Computed values

| Crystal | Space group | Method | Remark | Result |
|---|---|---|---|---|
| ordered In0.5Al0.5Te | I4/mcm | HSE06 with spin–orbit coupling | - | undoped carriers of each sign (300 K) 2.7e+17 per cm³; undoped carriers of each sign (600 K) 4.4e+18 per cm³; undoped carriers of each sign (900 K) 1.5e+19 per cm³ |
| delafossite copper indium oxide | - | HSE06 with spin–orbit coupling | - | undoped carriers of each sign (900 K) 6.6e+15 per cm³ |
| Bi2Ge2Se5 | P-3m1 | r²SCAN with spin–orbit coupling | The undoped crystal's own electrons and holes change the coefficient by 10 μV/K or more up to 10¹⁹ per cm³ at 600 K and up to 10²⁰ at 900 K, and the second set's often at heavier doping and lower temperature too. Those values hang on the gap, and on giving electrons and holes the same relaxation time. r2SCAN usually makes a gap too narrow. HSE06 gives these bands a gap of 0.39 eV | undoped carriers of each sign (300 K) 4.5e+16 per cm³; undoped carriers of each sign (600 K) 2.9e+18 per cm³; undoped carriers of each sign (900 K) 1.7e+19 per cm³ |
| ZnAlAsS | R3m | r²SCAN with spin–orbit coupling | - | undoped carriers of each sign (900 K) 5.4e+14 per cm³ |